Calculated properties

crystal  space group  system  theory  result
Ta2N3Cl  Fmmm  (001) surface  r2SCAN  specific surface energy 0.2 J m-2
SrF2(110) (Fm-3m) on top of KCl(100) (Fm-3m)  -  -  r2SCAN+rVV10 with HSE06 band edges  VBM of SrF2 relative to KCl -2.10 eV; CBM of SrF2 relative to KCl 0.373 eV